Within r2SCAN+rVV10 on rescaled rev-vdW-DF2 geometries, B in place of one Ti atom 4.2 Å below the TiN(100) surface (relaxed B position: off-site) (remark: the same calculation in rev-vdW-DF2 missed its lab check on pure metals; run without spin, though it may be magnetic) is found to have a ΔE_sub (B from BH3(g) − 3/2 H2(g), Ti to Ti(s)) of 3.39 eV.
Hf_Ta in the outermost atomic layer of Ta(110) was studied in RPBE on rescaled rev-vdW-DF2 geometries (remark: the same calculation in rev-vdW-DF2 missed its lab check on pure metals), where its E_f(Hf_Ta) with respect to solid Hf and Ta equals -0.22 eV and its seg. energy (ref. like site at depth 4.6 Å, negative favors this site) equals -0.62 eV.
substitutional B at a lattice site 0.7 Å below the stepped Rh(211) surface (relaxed B position: off-site) was studied in RPBE on rescaled rev-vdW-DF2 geometries (remark: the same calculation in rev-vdW-DF2 missed its lab check on pure metals; metastable, as a structure with a displaced host atom lies lower), where its ΔE_sub (B from BH3(g) − 3/2 H2(g), Rh to Rh(s)) equals -0.67 eV and its seg. energy (ref. like site at depth 4.5 Å, negative favors this site) equals -0.90 eV.
one carbon atom incorporated on the platinum sublattice of PtSi at 4.0 Å below the silicon-terminated (011) face (axis convention b < a < c, C relaxes away from the substitutional site) was studied in r2SCAN+rVV10 on rescaled rev-vdW-DF2 geometries (remark: the same calculation in rev-vdW-DF2 missed its lab check on pure metals), where its ΔE_sub for C replacing Pt, with μ(C) = E(CH4, gas) − 2 E(H2, gas) and μ(Pt) = E(solid Pt) per atom equals 4.16 eV.